Simulation summary

Formula & System & Functional & Remark & Energy of the initial state relative to the neutral site alone and H2O in the gas [eV] & Energy of the transition state relative to the neutral site alone and H2O in the gas [eV] & Energy of the final state relative to the neutral site alone and H2O in the gas [eV] \\
\hline
O monovacancy close to the am-SiO$_{2}$/beta-Ga$_{2}$O$_{3}$($\bar{2}$01) heterointerface & 5.1 Å into the amorphous SiO2 from interface 1, total charge 0, reaction: Si-Si + H2O → Si-OH + H-Si & HSE06 hybrid DFT & one path at one site in one model; an end point may not be fully relaxed; not checked against measurements & 0.45 & 1.67 & -0.86 \\